First-principles data

| Crystal | Symmetry | System | Theory | Calculated band gap Eg [eV] |
|---|---|---|---|---|
| (110)-oriented Al5NiPt2Ru2 surface | P4/mmm, tetragonal | 6.4 Å thin film | HSE06 hybrid DFT | 0.00 |
| (110)-oriented half-Heusler RhHfAs surface | - | 10.6 Å thin film | DFT-LDA | 0.00 |
| AlCu5Co | I4mm, tetragonal | - | HSE06 hybrid DFT | 0.00 |
| SiAsS | P-1, triclinic | - | HSE06+D3 | 2.00 |
| Nb5Te4 | I4/m | - | HSE12s | 0.00 |
| Ag2La4O | I4/mmm, tetragonal | - | HSEsol | 0.00 |
| (010)-oriented ordered InP0.4Sb0.6 surface | Immm, orthorhombic | 11.5 Å thin film | HISS | 0.00 |
| (100)-oriented ordered ZnS0.8Te0.2 surface | I-4, tetragonal | 8.7 Å thin film | HSE06 hybrid DFT | 2.65 |